Se4 Ti3 [P6_3/m], C on the Se site (C_Se) (6-fold site), 1 of 16 replaced | r2SCAN | ΔE_sub: 2.2 eV
orthorhombic LaGaO3 [Pnma], Pr on the La site (Pr_La), 1 of 8 replaced | PBEsol | ΔE_sub: 0.5 eV
C15 NbCr2 [Fd-3m], Ge on the Cr site (Ge_Cr), 1 of 16 replaced | MACE-MPA-0 (machine-learned potential) | ΔE_sub: -0.9 eV
Ca2 Cu2 Mg1 [P-3m1], Al on the Mg site (Al_Mg), 1 of 6 replaced | LDA (remark: doubtful: it includes the strain energy of another functional's geometry) | ΔE_sub: -0.9 eV